{"formula": "MnCoZn4", "sg": "P4/mmm", "case": "-2% uniaxial strain along [100]", "xc": "DFT (r2SCAN)", "remark": "doubtful", "E_strained − E_unstrained [meV/atom]": 1.058, "longitudinal stress in uniaxial tension (+) or compression (−) [GPa]": -1.082}
{"formula": "trigonal Al3B3As4Sb2", "sg": "P3m1, trigonal", "case": "under biaxial strain of +1.5% in the (0001) plane", "xc": "r2SCAN+SOC", "E_strained − E_unstrained [meV/atom]": 4.904, "average of the two in-plane principal stresses (tension taken as positive) [GPa]": 2.547}
{"formula": "monoclinic ordered PbSe0.8Te0.2", "sg": "C2/m, monoclinic", "case": "under uniaxial strain of -0.75% in the [001] direction", "xc": "DFT (LDA)", "E_strained − E_unstrained [meV/atom]": 0.259, "longitudinal stress in uniaxial tension (+) or compression (−) [GPa]": -0.383}
{"formula": "Hg4ZnS5", "sg": "I-4m2", "case": "-0.5% uniaxial strain along [100]", "xc": "Stillinger-Weber (force field)", "E_strained − E_unstrained [meV/atom]": 0.136, "longitudinal stress in uniaxial tension (+) or compression (−) [GPa]": -0.368}
{"formula": "tetragonal ordered Mg0.5Cd0.25Zn0.25O", "sg": "I-42m, tetragonal", "case": "under biaxial strain of +2.4% in the (001) plane", "xc": "DFT (r2SCAN)", "E_strained − E_unstrained [meV/atom]": 3.369, "average of the two in-plane principal stresses (tension taken as positive) [GPa]": 1.671}
{"formula": "SrZrSi2O7", "sg": "C2", "case": "+1% biaxial strain in the (001) plane", "xc": "PET-OMAD-S (machine-learned potential)", "E_strained − E_unstrained [meV/atom]": 1.540, "average of the two in-plane principal stresses (tension taken as positive) [GPa]": 1.914}
{"formula": "B2 NiMn", "sg": "Pm-3m", "case": "+3% uniaxial strain along [111]", "xc": "MEAM (force field)", "E_strained − E_unstrained [meV/atom]": 6.957, "longitudinal stress in uniaxial tension (+) or compression (−) [GPa]": 6.205}
{"formula": "ZrS3", "sg": "P21/m", "case": "-1.5% uniaxial strain along [010]", "xc": "PET-OMat-S+D3(BJ) (machine-learned potential)", "E_strained − E_unstrained [meV/atom]": 1.905, "longitudinal stress in uniaxial tension (+) or compression (−) [GPa]": -2.051}
{"formula": "LiLa2AuO2Te2", "sg": "P-4m2", "case": "+0.75% biaxial strain in the (001) plane", "xc": "MACE-MPA-0 (machine-learned potential)", "E_strained − E_unstrained [meV/atom]": 0.793, "average of the two in-plane principal stresses (tension taken as positive) [GPa]": 0.773}
{"formula": "orthorhombic AgNCO", "sg": "Cmcm, orthorhombic", "case": "under biaxial strain of +2% in the (100) plane", "xc": "MACE-MPA-0+D3(BJ) (machine-learned potential)", "remark": "doubtful: it relaxed to a cell whose proportions differ from the given one's by over 8%", "E_strained − E_unstrained [meV/atom]": 2.723, "average of the two in-plane principal stresses (tension taken as positive) [GPa]": 1.419}
{"formula": "monoclinic SbNTe", "sg": "P2_1/c, monoclinic", "case": "under biaxial strain of +3% in the (001) plane", "xc": "rVV10", "E_strained − E_unstrained [meV/atom]": 1.351, "average of the two in-plane principal stresses (tension taken as positive) [GPa]": 0.224}
{"formula": "α-GeTe", "sg": "R3m, rhombohedral", "case": "under uniaxial strain of +1% in the [1-100] direction", "xc": "DFT (LDA)", "E_strained − E_unstrained [meV/atom]": 0.633, "longitudinal stress in uniaxial tension (+) or compression (−) [GPa]": 0.765}
{"formula": "InAl4N5", "sg": "Imm2", "case": "-1% biaxial strain in the (001) plane", "xc": "DFT-PBEsol", "E_strained − E_unstrained [meV/atom]": 1.834, "average of the two in-plane principal stresses (tension taken as positive) [GPa]": -2.542}
{"formula": "Sr5MgO6", "sg": "C2/m", "case": "+1% biaxial strain in the (100) plane", "xc": "DFT (r2SCAN)", "E_strained − E_unstrained [meV/atom]": 1.924, "average of the two in-plane principal stresses (tension taken as positive) [GPa]": 1.909}
{"formula": "tetragonal RbMgH2F", "sg": "P4/mmm, tetragonal", "case": "+2.25% strain along the [110] axis, no transverse cell relaxation", "xc": "DFT (LDA)", "E_strained − E_unstrained [meV/atom]": 2.199, "longitudinal stress in uniaxial tension (+) or compression (−) [GPa]": 2.392}
{"formula": "trigonal ordered In0.25Ga0.75Te0.5S0.5", "sg": "P3m1, trigonal", "case": "under +1.12% shear between [1-100] and [11-20]", "xc": "rVV10", "E_strained − E_unstrained [meV/atom]": 0.178, "stress in shear [GPa]": 0.220}
{"formula": "ZrO2", "sg": "P42/nmc", "case": "-1% uniaxial strain along [001]", "xc": "PET-MAD-S 1.6+D3(BJ) (machine-learned potential)", "E_strained − E_unstrained [meV/atom]": 1.032, "longitudinal stress in uniaxial tension (+) or compression (−) [GPa]": -3.016}
{"formula": "ilmenite-type NaNbO3", "case": "under biaxial strain of +2% in the (0001) plane", "xc": "SevenNet-l3i5 (machine-learned potential)", "E_strained − E_unstrained [meV/atom]": 8.419, "average of the two in-plane principal stresses (tension taken as positive) [GPa]": 4.925}
{"formula": "cubic Cu3AsS4", "sg": "P-43m, cubic", "case": "under biaxial strain of +3% in the (111) plane", "xc": "hybrid DFT (HSE06)", "E_strained − E_unstrained [meV/atom]": 14.35, "average of the two in-plane principal stresses (tension taken as positive) [GPa]": 3.921}
{"formula": "rhombohedral ordered CdS0.5Se0.25Te0.25", "sg": "R3m, rhombohedral", "case": "under uniaxial strain of -0.75% in the [1-100] direction", "xc": "PET-OMAD-S (machine-learned potential)", "E_strained − E_unstrained [meV/atom]": 0.207, "longitudinal stress in uniaxial tension (+) or compression (−) [GPa]": -0.311}
{"formula": "tetragonal Cu4Si", "sg": "I4/m, tetragonal", "case": "under uniaxial strain of +1.5% in the [001] direction", "xc": "PET-MAD-S 1.6 (machine-learned potential)", "E_strained − E_unstrained [meV/atom]": 0.644, "longitudinal stress in uniaxial tension (+) or compression (−) [GPa]": 1.076}
{"formula": "tetragonal ordered Mg0.5Zn0.5BeS2", "sg": "P-42m, tetragonal", "case": "under biaxial strain of -1% in the (001) plane", "xc": "SOGGA", "E_strained − E_unstrained [meV/atom]": 1.249, "average of the two in-plane principal stresses (tension taken as positive) [GPa]": -1.103}
{"formula": "YPtSb", "sg": "F-43m", "case": "-0.75% uniaxial strain along [111]", "xc": "DFT-PBEsol", "E_strained − E_unstrained [meV/atom]": 0.686, "longitudinal stress in uniaxial tension (+) or compression (−) [GPa]": -1.074}
{"formula": "monoclinic ordered Al0.5Ga0.5SbO4", "sg": "P2, monoclinic", "case": "under biaxial strain of +0.5% in the (001) plane", "xc": "r2SCAN+rVV10", "E_strained − E_unstrained [meV/atom]": 0.635, "average of the two in-plane principal stresses (tension taken as positive) [GPa]": 1.974}
{"formula": "wurtzite InP", "sg": "P6_3mc, hexagonal", "case": "under biaxial strain of -1.6% in the (11-20) plane", "xc": "WC", "E_strained − E_unstrained [meV/atom]": 5.153, "average of the two in-plane principal stresses (tension taken as positive) [GPa]": -2.018}
{"formula": "rhombohedral Cs2Rb2BeAsP", "sg": "R3m, rhombohedral", "case": "under biaxial strain of +2.25% in the (0001) plane", "xc": "r2SCAN+D3(BJ)-ATM", "E_strained − E_unstrained [meV/atom]": 4.048, "average of the two in-plane principal stresses (tension taken as positive) [GPa]": 0.706}
{"formula": "tetragonal Y2PdAg", "sg": "P4/mmm, tetragonal", "case": "under biaxial strain of -1% in the (110) plane", "xc": "optB88-vdW", "E_strained − E_unstrained [meV/atom]": 1.842, "average of the two in-plane principal stresses (tension taken as positive) [GPa]": -1.208}
{"formula": "monoclinic ordered In0.5Ga0.5Se0.75Te0.25", "sg": "Cm, monoclinic", "case": "under biaxial strain of +2% in the (100) plane, other dimensions fixed", "xc": "rVV10", "E_strained − E_unstrained [meV/atom]": 6.196, "average of the two in-plane principal stresses (tension taken as positive) [GPa]": 1.604}
{"formula": "Al2CO", "sg": "R-3m", "case": "+0.75% biaxial strain in the (10-10) plane", "xc": "PET-OMat-S (machine-learned potential)", "E_strained − E_unstrained [meV/atom]": 1.398, "average of the two in-plane principal stresses (tension taken as positive) [GPa]": 2.895}
{"formula": "cubic IrAg7", "sg": "Fm-3m, cubic", "case": "under biaxial strain of +3% in the (001) plane", "xc": "CHGNet 0.3.0 (machine-learned potential)", "E_strained − E_unstrained [meV/atom]": 6.272, "average of the two in-plane principal stresses (tension taken as positive) [GPa]": 1.843}
{"formula": "monoclinic ordered PbS0.25Te0.75", "sg": "C2/m, monoclinic", "case": "under uniaxial strain of +0.75% in the [010] direction", "xc": "DFT-PBEsol", "E_strained − E_unstrained [meV/atom]": 0.270, "longitudinal stress in uniaxial tension (+) or compression (−) [GPa]": 0.372}
{"formula": "tetragonal ordered Sn0.75Ge0.25O2", "sg": "P-4m2, tetragonal", "case": "under biaxial strain of +2% in the (110) plane, other dimensions fixed", "xc": "r2SCAN+D3(BJ)-ATM", "E_strained − E_unstrained [meV/atom]": 11.37, "average of the two in-plane principal stresses (tension taken as positive) [GPa]": 6.865}